Calculated properties

crystal & space group & case & functional & remark & result \\
\hline
GaHg2NaO4 & I-42m, no. 121 & - & MACE-MPA-0+D3(BJ) (machine-learned potential) & - & elastic constant C44 29.61 GPa; Poisson's ratio (Hill average) 0.399; longitudinal speed of sound in a polycrystal 3.584 km/s; transverse speed of sound in a polycrystal 1.467 km/s; elastic Debye temperature 197.7 K \\
Au2Ba8P & C2/m, no. 12 & - & DFT-r2SCAN & - & formation energy -0.5 eV/atom \\
Al5As3BN3 & P3m1, no. 156 & point defect C_N (site 1 of 3), 1 in every 12 substituted & mBEEF & doubtful: it includes the strain energy of another functional's geometry & substitution energy 1.1 eV \\
CuI3 & P-1, no. 2 & neutral point defect v_Cu, Cu-rich limit, 32-atom supercell & DFT-HSE06 & doubtful: it includes the strain energy of another functional's geometry & formation energy 1.1 eV \\
MgZrPtAg & F-43m & (110) surface, 4.6 Å film & DFT-r2SCAN & - & surface energy 1.3 J/m2 \\
Cu2In2Pd2TiZr & P-4m2, no. 115 & point defect Pb_In (14-fold site), 1 in every 8 substituted & DFT-r2SCAN & - & density of states within about 0.4 eV of the Fermi level 0.395 states/eV per atom \\
CoIrZr2 & Cmcm, no. 63 & - & DFT-PBEsol & - & volume 17 Å³/atom \\
Hf2ScZn9 & - & (100) thin film, with a thickness of about 8 Å, orientation given in the ordered crystal's own axes & DFT-r2SCAN & - & work function 4.1 eV \\
Hf3NZr6 & Cmc2_1, no. 36 & (110)-oriented surface, 8.3 Å thick film & DFT (LDA) & doubtful: it includes the strain energy of another functional's geometry & surface energy 1.9 J/m2 \\
Cu4Ga6Y & P-6m2, no. 187 & - & DFT-r2SCAN & - & lattice constant a 7.029 Å; lattice constant c 3.979 Å \\
BiGaGe2 & - & (110) thin film, roughly 8 Å in thickness, outermost Bi sites occupied by Sb & DFT-PBEsol & - & work function 4.5 eV \\
Fe3SiY2 & P6_3/mmc, no. 194 & (10-10)-oriented surface, 13.2 Å thick film & DFT-PBEsol & - & net magnetic moment 0.8 μB/atom \\
potassium dichloroiodate & C2/c, no. 15 & (001)-oriented surface, 4.3 Å thick film & DFT-HSE06 & - & computed smallest direct gap 3.944 eV \\
4Hb-TaS2 & P63/mmc & Ca substituting for Ta (site 1 of 2), 1 in 12 & r2SCAN+D3(BJ) & - & substitution energy 0.1 eV \\
LiNaPo & P4/nmm, no. 129 & point defect Zn_Li, 1 in every 8 substituted & DFT-HSE06 & doubtful: it includes the strain energy of another functional's geometry & substitution energy 2.2 eV \\
Hf2Si2Ti & P4/mbm, no. 127 & neutral point defect Ti_Hf, pure-element reservoirs, 30-atom supercell & DFT-HSE06 & doubtful: it includes the strain energy of another functional's geometry & formation energy 0.3 eV \\
NO2Ti6 & P-31m, no. 162 & (11-20)-oriented surface, 10.2 Å thick film & MACE-MPA-0 (machine-learned potential) & - & surface energy 2.2 J/m2 \\
NaCaCoH6 & F-43m & (110) surface, 4.9 Å film & DFT-r2SCAN & - & ionization energy 4.9 eV \\
MgSeTe2Zn2 & P3m1, no. 156 & neutral point defect H_i, pure-element reservoirs, 24-atom supercell & LAK & doubtful: it includes the strain energy of another functional's geometry & formation energy 1.9 eV \\
BIr6Y2 & Fm-3m, no. 225 & - & PET-OMat-S (machine-learned potential) & - & formation energy -0.7 eV/atom \\
BaLi2SSiTe3 & Cm, no. 8 & - & DFT-r2SCAN & - & formation energy -1.2 eV/atom \\
IrPtTi & P6_3/mmc, no. 194 & - & DFT (LDA) & - & computed band gap 0.0 eV \\
CrRuFeGe & R3m & neutral Ru-on-Cr antisite, 32-atom cell & DFT-PBEsol & doubtful: the moment doesn't fit the electron count, so bands are partly filled on this k-mesh & computed gap between filled and empty levels 0.000 eV \\
Mo11W & Immm, no. 71 & neutral point defect v_Mo (site 5 of 5), 24-atom supercell & DFT-r2SCAN & - & density of states within about 0.4 eV of the Fermi level 0.638 states/eV per atom \\
CaPPt & P2_13, no. 198 & (001)-oriented surface, 9.3 Å thick film & DFT-r2SCAN & - & surface energy 1.1 J/m2 \\
Al3Hf3Rh2 & P-62m, no. 189 & neutral point defect H_i, pure-element reservoirs, 24-atom supercell & DFT-r2SCAN & - & formation energy 0.0 eV \\
AuCa5Zn4 & P4/mmm, no. 123 & (110)-oriented surface, 10.2 Å thick film & DFT-HSE06 & - & density of states within about 0.2 eV of the Fermi level 0.670 states/eV per atom \\
Ga2PdSrZn & I-4m2, no. 119 & (100)-oriented surface, 4.4 Å thick film & DFT-r2SCAN & - & mean distance to the nearest neighbour 2.605 Å; distance between the film's outermost nuclei 2.989 Å; shortest distance between two atoms 2.465 Å \\
Cu2Nb & P6/mmm, no. 191 & (11-20)-oriented surface, 4.2 Å thick film & r2SCAN+SOC & - & computed band gap 0.0 eV \\
C4MoW3 & - & (100) thin film, ~7 Å thick ({11-20} of the parent hexagonal lattice), outermost Mo replaced by Cr & DFT-r2SCAN & - & net magnetic moment 0.1 μB/atom \\
PbCd3S4 & Cm & - & DFT-PBEsol & - & volume 25 Å³/atom \\
ZrS3 & - & sheet & DFT-r2SCAN & - & lattice constant a 3.649 Å; lattice constant b 5.187 Å; height between the outermost atoms 5.904 Å \\